Computed values

We ran rev-vdW-DF2 on CH2CH(CH2)O adsorbed on Mo(111) and found that its shortest C-Mo distance (adsorbate C, surface Mo) is 2.17 angstrom, its shortest O-Mo distance (adsorbate O, surface Mo) is 1.90 angstrom, its longest C–H bond in the adsorbed species is 1.12 angstrom, its intra-adsorbate C–C bond length is 1.53 angstrom and its C-O bond length of the adsorbed species is 1.43 angstrom.